{"formula": "gas-phase fragmentation of precursor ion GaH₂(PH₃)⁺ to product ion GaH₂⁺ and neutral PH₃", "xc": "ωB97M-V//ωB97X-D3(BJ)", "remark": "not checked against measurements", "dissociation energy at 0 K [eV]": 1.47}
{"formula": "solid Cu(C5H2F7N2)2 (C5H2F7N2 has SMILES N=C(C(F)=C([NH-])C(F)(F)F)C(F)(F)F)", "case": "molecular crystal, space group P-1, 4 formula units per primitive cell", "xc": "r2SCAN-D4//rev-vdW-DF2", "remark": "the same calculation in rev-vdW-DF2 missed its lab check on differences between like compounds", "ΔE_sub (static, no vibrations) [kJ mol⁻¹]": 124.1, "ΔH_sub(298 K) estimated as ΔE_static − 2RT [kJ mol⁻¹]": 119.1, "D4 contribution to ΔE_sub (static) [kJ mol⁻¹]": 70.5}
{"formula": "amorphous InGaZnO₄ surface with an OH density of 6.9 nm⁻²", "case": "reaction O-H* + O-SiH2(NHtBu)* → (O)2SiH2* + tBuNH2 (later ligand exchange; following O-H* + SiH2(NHtBu)2 → O-SiH2(NHtBu)* + tBuNH2; the grafted Si is bonded to one O of the surface), 1.16 nm² cell", "xc": "r2SCAN+rVV10", "remark": "not checked against measurements; may be largely strain; one patch of a glass that a learned potential made; other bonds change too", "reaction energy to the separated products [eV]": 1.30, "energy needed to release the adsorbed product into the gas phase [eV]": 0.72}
{"formula": "isolated slab with 3 metal-atom layers built from bulk Fm-3m ZrO₂ in the (110) orientation", "case": "bare, held to its symmetry", "xc": "one-shot HSE06 on r2SCAN+rVV10 orbitals and geometries", "remark": "not checked against measurements; keeps its phase only while its symmetry is held; the k-mesh can miss a band edge", "VBM depth below the mean vacuum level of the two faces [eV]": 5.19, "EA (average of both surfaces) [eV]": 1.44, "calculated Eg (counting any surface states) [eV]": 3.75}
{"formula": "amorphous In-Ga-Zn oxide (In:Ga:Zn = 5:1:6)", "case": "Zn atom (neighbours O at 1.90, 1.90, 2.04 and 2.22 Å; nearest metal Zn at 2.88 Å; 2.04 Å from the defect) at an O vacancy (charge +2; the missing O was bonded to 1 In and 3 Zn; nearest metals Zn at 2.0 Å, In at 2.3 Å, Zn at 2.4 Å, Zn at 2.5 Å and In at 3.6 Å)", "xc": "DFT-r2SCAN", "remark": "such values missed their lab check; a learned potential made the glass", "⁶⁷Zn quadrupole coupling constant (C_Q) [MHz]": 51.8, "quadrupolar asymmetry parameter ηQ": 0.45}
{"formula": "a-InGaZnO (In:Ga:Zn = 3:1:2)", "case": "O atom (bonded to 1 In and 2 Zn; to 2 In and 2 Zn without the defect; 2.67 Å from the defect) at an O vacancy holding one H (charge +1; as H on metal; the missing O was bonded to 3 In and 1 Zn; nearest metals Zn at 1.7 Å, In at 2.2 Å, In at 2.5 Å, In at 2.6 Å and In at 3.4 Å)", "xc": "LAK on r2SCAN geometries", "remark": "such values missed their lab check; a learned potential made the glass; includes a lasting rearrangement of the glass; the sign means little, as η is near 1", "oxygen-17 quadrupolar coupling C_Q [MHz]": -4.12}
{"formula": "α-quartz SiO2", "sg": "P3221", "case": "C on O's site next to interstitial K, charge 0, C1 symmetry, local vibrational mode: the 2nd highest of 2, in a phonon gap", "xc": "DFT-r2SCAN", "remark": "may lie within the host's longitudinal optical band", "KE(defect C)/KE(mode)": 0.67, "greater of the fractional contributions to the mode kinetic energy from the 2 Si neighbours 1.84 Å away from the C of the defect": 0.14, "kinetic energy fraction of the mode localized on a Si neighbor at 1.82 Å from the defect C": 0.04, "fraction of the mode's kinetic energy on a Si atom 1.84 Å from the defect's C atom (smaller fraction of 2 such atoms)": 0.04, "angle between the c axis and the displacement of the defect C atom [degrees]": 49}
{"formula": "HCl-covered Si(100), 1.7 molecules/nm² adsorbed on the clean p(2×2) buckled-dimer reconstruction", "case": "1.18 nm² cell", "xc": "RPBE//r2SCAN+rVV10", "remark": "r2SCAN+rVV10 missed its lab check on level shifts", "ΔE_vac vs. the unmodified surface (referenced to the potential deep in the slab) [eV]": 0.19}
{"formula": "non-crystalline Al₂O₃ carrying 7.2 fluorine atoms per nm² of surface", "case": "surface Al atom (bonded to F and 2 O, and to F of the adsorbate; 1.0 Å below the adsorbate-free surface's top heavy atom) beside intact adsorbed WF6, coverage 0.90 per nm²", "xc": "r2SCAN+rVV10", "remark": "one small patch, and a learned potential made the glass; the surface is metastable, as it has a lower form; a bond of the surface opens", "interatomic distance between bonded Al and F atoms [Å]": 1.64, "d_min(Al–O) [Å]": 1.74, "longest Al-O bond distance [Å]": 1.79, "interatomic distance of the Al-F bond (substrate to adsorbate) [Å]": 1.74}
{"formula": "the reaction CH2OH* → CHOH* + H* on Ru(0001)", "xc": "rev-vdW-DF2", "remark": "not checked against measurements", "reaction energy relative to isolated adsorbed species, without coadsorbate interactions [eV]": -0.25}
{"formula": "Ge (germanium)", "case": "diffusion of the Te_Ge-V_Ge complex, path: the lowest for long-range travel, charge -2", "xc": "DFT-r2SCAN", "migration barrier [eV]": 1.34}
{"formula": "pristine NiSi(010) in the Pnma setting with b as the smallest lattice parameter", "case": "Ru atom (bonded to 4 O, and to Ni of the surface) of intact adsorbed RuO4, coverage 0.89 per nm²", "xc": "RPBE ΔSCF on r2SCAN+rVV10 geometries", "remark": "its lab check passed, but had no case like this; the thin slab distorts; the surface is metastable, as it has a lower form; partly dissociated, with a bond stretched by over 18%; its calibration, in a metal, may not carry over; at best metastable, as a reacted form is lower; about the mean of a spin-split line; less sure for a transition metal in a compound", "Ru 3d5/2 core-level binding energy relative to EF (calibrated against one experimental peak) [eV]": 280.70}
{"formula": "ferroelectric Pca2_1 ZrO₂(111) film sandwiched between N-terminated MoN(0001) electrodes under short-circuit conditions", "case": "6 cation planes thick, NiAs-type MoN strained to fit the film, abrupt single-domain model, polarization counted from cubic fluorite, planes counted from the interface that the polarization points away from", "xc": "r2SCAN+rVV10", "remark": "not checked against measurements; an electrode reconstructed; the film became distorted at an interface", "layer-resolved out-of-plane cation–anion polar shift (cation layer 1) [Å]": 0.05, "layer-resolved out-of-plane cation–anion polar shift (cation layer 2) [Å]": 0.13, "layer-resolved out-of-plane cation–anion polar shift (cation layer 3) [Å]": 0.14, "layer-resolved out-of-plane cation–anion polar shift (cation layer 4) [Å]": 0.14, "layer-resolved out-of-plane cation–anion polar shift (cation layer 5) [Å]": 0.15, "layer-resolved out-of-plane cation–anion polar shift (cation layer 6) [Å]": 0.24}
{"formula": "OH-terminated m-HfO₂(1̄11) (terminal OH: 2.3 nm⁻², bridging OH: 2.3 nm⁻²)", "case": "O atom (bonded to C and Si, and to Hf of the surface) of intact adsorbed (3-aminopropyl)triethoxysilane, coverage 0.76 per nm²", "xc": "PBEsol ΔSCF on r2SCAN+rVV10 geometries", "remark": "not checked against measurements; partly dissociated, with a bond stretched by over 18%; a bond of the surface opens", "core-level O 1s binding-energy shift (relative to O bonded to C and Si in gaseous APTES) [eV]": -0.93}
{"formula": "reaction 2 Al(CH3CH(CH2)CH3)3(g) + 1/2 [RhCl(PF3)2]2(g) → RhAl(s) + Al(CH3CH(CH2)CH3)2Cl(g) + 4 CH3C(CH2)CH3(g) + 2 PF3(g) + 2 H2(g)", "xc": "RPBE//rev-vdW-DF2", "remark": "this method missed its lab check, putting depositions too far uphill", "E_elec(products) − E_elec(reactants) [eV]": -0.57, "reaction free energy at 200 °C with each gas at 1 bar [eV]": -6.00, "reaction free energy at 300 °C with each gas at 1 bar [eV]": -6.98, "reaction free energy at 400 °C with each gas at 1 bar [eV]": -7.96}
{"formula": "bare Co(0001)", "case": "C atom (in C3H7ClSi; bonded to 2 H, C and Si) of reacted Si(nPr)Cl3 (split into C3H7ClSi (on Co) and 2 × Cl (on Co)), coverage 1.19 per nm²", "xc": "r2SCAN ΔSCF on r2SCAN+rVV10 geometries", "remark": "its lab check passed, but had no case like this; other products may be lower", "C 1s core-level binding energy relative to EF (calibrated against one experimental peak) [eV]": 283.87}
{"formula": "Ir surface vacancy at the fcc Ir (100) surface", "case": "ideal cut", "xc": "DFT-r2SCAN", "remark": "not checked against measurements", "formation energy referenced to the bulk [eV]": 0.67}
{"formula": "conversion of surface-bound AlH₃Br and MoO₂Br into surface-bound MoHO₂Br and AlH₂Br on Mo(110)", "xc": "optB88-vdW//rev-vdW-DF2", "remark": "this method puts whole depositions too far uphill; a bond is so stretched that an adsorbate may be little more than its pieces", "reaction energy relative to isolated adsorbed species, without coadsorbate interactions [eV]": 0.02}
{"formula": "C", "sg": "Fd-3m", "case": "Se on C's site, in its lowest form at each charge", "xc": "DFT-r2SCAN", "triply degenerate eigenvalue of the elastic dipole tensor (q = +2, EF = Ev, > 0 for dilatation of the crystal) [eV]": 32.8}
{"formula": "Pt adatom on a free-standing 1T-ZrS₂ monolayer with a nearest-neighbour S divacancy across the layer, one vacancy in the top and one in the bottom face", "case": "where it lands", "xc": "r2SCAN+rVV10", "remark": "this method missed its lab check", "out-of-plane distance from the center plane of the sheet [Å]": 1.50}
{"formula": "gas-phase dissociation Sb(SiMe3) → Sb + SiMe3", "xc": "ωB97M-V//ωB97X-D3(BJ)", "remark": "not checked against measurements", "bond dissociation energy at 0 K [eV]": 2.39}
{"formula": "2H-WSe2", "sg": "P63/mmc", "case": "Ru on W's site", "xc": "r2SCAN+rVV10 with HSE06 band edges", "remark": "less sure for a partly filled d or f shell; a lower state may be missing", "(0/−1) acceptor level above the valence band [eV]": 1.30, "(0/−1) acceptor level below the conduction band [eV]": 0.20}
{"formula": "exit-channel complex of the gas-phase NbF₅ + SiH₃ → NbF₄ + SiH₃F abstraction", "case": "doublet", "xc": "r2SCAN-D4//ωB97X-D3(BJ)", "remark": "not checked against measurements", "H_rel (298 K, separated reactants as zero) [kJ mol⁻¹]": -103.5}
{"formula": "zircon-type hafnium(IV) silicate", "case": "hydrogen-aluminum pair (Hᵢ–Al_Si), charge 0, C1 symmetry, local vibrational mode: the highest of 4, mainly a stretch of O-H", "xc": "DFT-r2SCAN", "remark": "rough, as the stretch pulls hard on its neighbours", "harmonic vibrational wavenumber [1/cm]": 3384, "ω_harm (defect H → D) [1/cm]": 2462, "ω_harm (¹⁶O→¹⁸O, one O at 0.98 Å from defect H) [1/cm]": 3373}
{"formula": "the reaction Al(CH3CH(CH2)CH3)2Cl* → Al(CH3CH(CH2)CH3)Cl* + CH3CH(CH2)CH3* on Al-terminated Al3Ta(110)", "xc": "RPBE//rev-vdW-DF2", "remark": "this method puts whole depositions too far uphill; a pose with a barely broken bond is lower", "reaction energy relative to isolated adsorbed species, without coadsorbate interactions [eV]": -0.18}
{"formula": "perovskite CaTiO3 with 1 Ti vacancy and 2 O vacancies in 8 formula units", "case": "lowest arrangement found, stress-free, space group P1", "xc": "r2SCAN+rVV10", "remark": "not checked against measurements", "effective coordination number (ECoN) of Ti": 5.5, "maximum Ti displacement from the ideal position [Å]": 0.29, "maximum O displacement from the ideal position [Å]": 0.65}
{"formula": "H–P bond cleavage in adsorbed PH, leaving H* and P*, on CoSi₂(111) with Si termination", "xc": "harmonic transition-state theory on r2SCAN+rVV10//rev-vdW-DF2", "remark": "the same calculation in rev-vdW-DF2 missed its lab check on barriers", "log10(kf/s⁻¹) at 200 °C": 6.2, "log10(kf/s⁻¹) at 300 °C": 7.5, "log10(kf/s⁻¹) at 400 °C": 8.3, "lg(k_rev/s⁻¹) at 300 °C, site-normalised, unit coverages": 6.7}
{"formula": "A-type lanthanum(III) oxide", "case": "interstitial sodium atom (Naᵢ), in the lowest form on its migration path", "xc": "DFT-PBEsol", "remark": "not checked against measurements", "relaxation volume for q = +1, EF at the VBM [Å^3]": 6.4, "relaxation volume in charge state +1 with the Fermi level at the conduction band minimum [Å^3]": 6.7}
{"formula": "reactant complex (RC) for the abstraction AlCl₃(g) + SiH₃(g) → AlCl₂(g) + SiH₃Cl(g)", "case": "doublet", "xc": "ωB97M-V//ωB97X-D3(BJ)", "remark": "not checked against measurements", "H_rel (298 K, separated reactants as zero) [kJ mol⁻¹]": -34.7}
{"formula": "V2CAs", "sg": "P63/mmc", "case": "r2SCAN structure", "xc": "r2SCAN + Boltzmann transport with a constant mean free path", "remark": "not checked against measurements", "Δρ⊥/ρ0 (orbital, averaged over three axes, Bλ = 100 T·nm) [%]": 0.70, "Δρ⊥/ρ0 (orbital, averaged over three axes, Bλ = 1000 T·nm) [%]": 25, "longitudinal orbital magnetoresistance Δρ/ρ at Bℓ = 100 T nm, averaged over three axes [%]": 0.33, "longitudinal orbital magnetoresistance Δρ/ρ at Bℓ = 1000 T nm, averaged over three axes [%]": 11}
{"formula": "gaseous Mo(CO)(CNMe)⁺", "case": "sextet, cation of: carbonyl(methyl isocyanide)molybdenum", "xc": "r2SCAN-D4//ωB97X-D3(BJ)", "electronic spin-state splitting E_quartet − E_sextet [eV]": 0.21}
{"formula": "HCN_ads → CN_ads + H_ads on silicon-terminated NiSi₂(111)", "xc": "harmonic transition-state theory on RPBE//rev-vdW-DF2", "log10(kf/s⁻¹) at 200 °C": 6.8, "log10(kf/s⁻¹) at 300 °C": 8.0, "log10(kf/s⁻¹) at 400 °C": 8.9, "lg(k_rev/s⁻¹) at 300 °C, site-normalised, unit coverages": 3.5, "log10 of the reactive sticking coefficient at 300 °C": -6.2}